Simulation summary

r2SCAN on r2SCAN+rVV10 geometries gives an N atom (in C8H26HfN4; bonded to H, 2 C and Hf; donating an H bond to O; one of 2 alike) of reacted Hf(NMe2)4 (turned into C8H26HfN4 (with H2 from the slab, on O)) on hydroxylated β-Ga₂O₃(010) surface with 5.8 terminal and 5.8 bridging OH groups per nm² (coverage 0.73 per nm²) (remark: other products may be lower) a Bader charge of N (ground state) of -1.28 e, a Bader charge of N (with the core hole, counting its charge) of -1.24 e and an adsorbate's gain of Bader electrons with the core hole (which overstates the charge transfer) of 0.12.